{"formula": "diamond cubic Si", "case": "Bi substitutional next to an Au substitutional, charge -1, spin 1/2, about C1 symmetry, nucleus: Au with 3 Si at 2.35 to 2.38 Å and 1 Bi at 2.78 Å, part of the defect, 2.38 Å from the atom with the most spin", "xc": "r²SCAN on HSE06 geometries", "net spin on the atom (in its Voronoi cell) [electrons]": 0.171}
{"formula": "HfZrO4", "sg": "Pc", "case": "Zn on Hf's site, net spin 1 μB at charge -1 and 0 μB at charge -2", "xc": "DFT (r2SCAN)", "remark": "one charge is never the lowest (negative U); such energies were too low in their lab check", "vertical emission energy if radiative (electron capture at charge -1) [eV]": 3.04}